Computed values

The neutral point defect V_{S} (next to 4 Zn) in monoclinic Cd₂Zn₃S₃Se₂ [Cm] (30-atom supercell, referenced to the pure elements) was studied in DFT-r2SCAN, where its energy of formation equals 4.06 eV.
Within DFT (LDA), the neutral point defect V_{Cr} in tetragonal TiCrN [P4/nmm] (24-atom supercell, referenced to the pure elements) (remark: doubtful: it includes the strain energy of another functional's geometry) is found to have an energy of formation of 3.10 eV.
Within r2SCAN+SOC, the neutral point defect Mo_{Nb} in rhombohedral NbMo₇ [R3̄m] (in the molybdenum-rich limit, using a cell of 32 atoms) (remark: doubtful: it includes the strain energy of another functional's geometry) is found to have an energy of formation of -0.04 eV.
The neutral point defect Cuᵢ in rhombohedral AgCu₈Se₆ [R3̄] (30-atom supercell, referenced to the pure elements) was studied in DFT-HSE06 (remark: doubtful: it includes the strain energy of another functional's geometry), where its energy of formation equals -0.20 eV.
Within PET-MAD-S 1.6 (machine-learned potential), the neutral point defect Te_{Nb} in trigonal ZrNbTe₄ [P3̄m1] (24-atom supercell, referenced to the pure elements) (remark: doubtful: it includes the strain energy of another functional's geometry) is found to have an energy of formation of 3.15 eV.
The neutral point defect V_{Au} (next to 3 Au, 2 Mg and 7 Pd) in monoclinic Mg₂Pd₅Au₅ [C2/m] (36-atom supercell, referenced to the pure elements) was studied in r2SCAN+rVV10, where its energy of formation equals 1.57 eV.
Within DFT (LDA), the neutral point defect Ca_{Mg} in trigonal CaMgIn [P31m] (27-atom supercell, referenced to the pure elements) (remark: doubtful: it includes the strain energy of another functional's geometry) is found to have an energy of formation of -0.11 eV.
Within PET-OMAD-S (machine-learned potential), a neutral Rh vacancy in SrRhGe2Si [I4mm] (45-atom cell, from the pure elements) is found to have an energy of formation of 2.50 eV.
Within DFT-PBEsol, the neutral point defect N_{Sn} in tetragonal Fe₂CoSnN [P4/mmm] (30-atom supercell, referenced to the pure elements) is found to have an energy of formation of 2.68 eV.
Within vdW-DF-cx, the neutral point defect Gaᵢ in hexagonal Mg₆In₂Ga [P6̄2m] (27-atom supercell, referenced to the pure elements) (remark: doubtful: it includes the strain energy of another functional's geometry) is found to have an energy of formation of 1.57 eV.
The neutral point defect Si_{C} (site 2 of 4) in trigonal Ti₃Ta₄SiC₄ [P3m1] (48-atom supercell, referenced to the pure elements) was studied in DFT-r2SCAN, where its energy of formation equals 4.19 eV.
The neutral point defect Cuᵢ in orthorhombic molybdenum tribromide [Pmmn] (in the bromine-rich limit, using a cell of 32 atoms) was studied in mBEEF (remark: doubtful: it includes the strain energy of another functional's geometry), where its energy of formation equals 1.87 eV.
The neutral point defect Snᵢ in monoclinic calcium stannate [P2₁/c] (40-atom supercell, referenced to the pure elements) was studied in DFT-PBEsol, where its energy of formation equals 5.22 eV.
The neutral point defect P_{Se} in hexagonal Ti₄C₂PSe [P6̄m2] (32-atom supercell, referenced to the pure elements) was studied in r2SCAN+SOC (remark: doubtful: it includes the strain energy of another functional's geometry), where its energy of formation equals 0.41 eV.
The neutral point defect Laᵢ in tetragonal LaPt₃Sn [P4mm] (30-atom supercell, referenced to the pure elements) was studied in DFT-PBEsol, where its energy of formation equals -0.67 eV.
Within PET-MAD-S 1.6 (machine-learned potential), the neutral point defect Nᵢ in orthorhombic SrAg₃Al₂ [Cmcm] (24-atom supercell, referenced to the pure elements) is found to have an energy of formation of -0.49 eV.